crystal & space group & system & functional & remark & change in defect formation energy at -2% biaxial strain in the (001) plane for charge state 0 [meV] \\
\hline
wurtzite GaN & P63mc & Ge on Ga's site next to interstitial N, in its lowest form at each charge & hybrid DFT (HSE06) & it may have changed its form; not checked against measurements & 398 \\